Ru(10-11) slab with adsorbed cyclo[C(C(C)(CH$_{2}$))CCHC(CH$_{3}$)(O)CHCH]
functional: r2SCAN+rVV10//rev-vdW-DF2
remark: the same calculation in rev-vdW-DF2 missed its lab check
reaction energy to form it from the gases CH$_{4}$, H$_{2}$O and H$_{2}$: 9.17 eV

F_O in a-InGaZnO$_{4}$ (cooling rate 270 K/ps), O site, original bond lengths Ga–O 1.83 Å, Zn–O 2.02 Å, In–O 2.14 and 2.21 Å, E$_{F}$ at the CBM, referenced to ½F$_{2}$ and ½O$_{2}$
functional: r²SCAN
remark: a learned potential made the glass; not checked against measurements; one site in one model
formation energy of the defect in the +1 charge state: -0.43 eV